Calculated properties

When In$_{3}$AlSbAs$_{3}$ in No. 6 is calculated with rev-vdW-DF2 (remark: doubtful: it includes the strain energy of another functional's geometry), the In$_{3}$AlAs$_{4}$–In$_{3}$AlSb$_{4}$ mixing energy (Pmm2 endmembers as reference) is 12.87 meV per atom.